Simulation summary

* Ag$_{2}$VO$_{2}$(AsO$_{4}$) (space group P-1), n-type carriers: HSE06+SOC S at carrier concentration 1e+18 cm⁻³ and T = 600 K -752 μV K⁻¹, S at carrier concentration 1e+19 cm⁻³ and T = 600 K -554 μV K⁻¹, S at carrier concentration 1e+20 cm⁻³ and T = 600 K -355 μV K⁻¹, S at carrier concentration 1e+21 cm⁻³ and T = 600 K -154 μV K⁻¹
* Cu$_{2}$BeGeS$_{4}$ (space group I-42m): HSE06+SOC intrinsic electrical conductivity divided by the relaxation time at 900 K 0.00074 ×10¹⁸ per Ω m s